First-principles data

- CH₃C(CH₃)(O)NC(CH₃)N on Cu(111): rev-vdW-DF2 shortest adsorbate-to-substrate N–Cu bond distance 1.95 Å, shortest adsorbate-to-substrate O–Cu bond distance 2.02 Å, maximum C-C bond length within the adsorbate 1.53 Å, max. C-N bond length (adsorbate) 1.48 Å, length of the C–O bond in the adsorbed state 1.43 Å